Computed values

r2SCAN+D3(BJ) predicts that Sn5S7Se3 (space group P3m1) (P3m1 order with 30% unlike pairs) has a V/N of 23.9 Å³ per atom.